DFT results

Calculations on amorphous Cu50Zr50 with one Cu atom replaced by Re (mean value over the sites sampled) with DFT-r2SCAN (remark: a learned potential made the glass) yield a magnetic moment of Re of 0 Bohr magnetons and a nearest-neighbor distance of Re of 2.57 Å.
Calculations on Re migration by the vacancy mechanism in Hf [P63/mmc] (on Hf's site, paired with a vacancy of Hf) with DFT-r2SCAN yield a Re magnetic moment at the saddle point of 0 Bohr magnetons, a saddle-point relaxation volume of -18.1 Å³ and a shortest Re–Hf separation in the transition-state geometry of 2.50 Å.